According to mBEEF, C4Si3Ti (Amm2, No. 38) (+2% biaxial strain in (001), no Poisson relaxation) has an energy relative to the unstrained cell of 12.24 meV/atom and a mean in-plane stress, positive in tension of 8.947 GPa.

According to DFT-PBEsol, BiBrCaSr (R3m, No. 160) has a lowest optical phonon at the zone centre (negative if imaginary) of 52.09 cm⁻¹.

At the DFT-PBEsol level, Cu2MoTa4W (Amm2, No. 38) shows a volume of 15.6 Å³/atom.

According to SevenNet-l3i5 (machine-learned potential), CMoN2Ta2 (Ama2, No. 40) has a formation energy of -0.59 eV/atom.

According to AFQMC, OS2TeZn4 (P-42m, No. 111) has a cohesive energy of 2.982 eV/atom.

According to evGW0@r2SCAN, SnSi7 (Cm) (-1.6% biaxial strain in the (001) plane) has a calculated smallest direct gap of 1.123 eV.

At the TM level, ordered Zr4Al0.5Ga0.5 (P4/m, No. 83) shows a density of states within about 0.2 eV of the Fermi level of 1.246 states/eV per atom.

According to HISS, P4VZr3 (P3m1, No. 156) has a calculated band gap of 0.00 eV.